[DFT-r2SCAN] NiCu2In5Sn (P3m1): formation energy per atom = -0.11 eV per atom
[DFT-r2SCAN] triclinic zinc molybdate (P-1): formation energy per atom = -1.98 eV per atom; vs lab value: formation enthalpy = -1139.7 kJ/mol
[DFT-r2SCAN] orthorhombic CsRbSi2Te4 (Fmm2): formation energy per atom = -0.63 eV per atom
[r2SCAN+rVV10] CdAl3SnAs5 (P21): formation energy per atom = -0.42 eV per atom
[HSEsol] monoclinic Ag7In24GeBAs16Se15 (Cm): formation energy per atom = -0.37 eV per atom
[DFT-r2SCAN] orthorhombic Rb4Nb19O49 (Immm): formation energy per atom = -2.86 eV per atom
[r2SCAN+rVV10] Mg4Se3S (P-43m): formation energy per atom = -1.49 eV per atom
[DFT-r2SCAN] FeW7Se16 (P-6m2): formation energy per atom = -0.52 eV per atom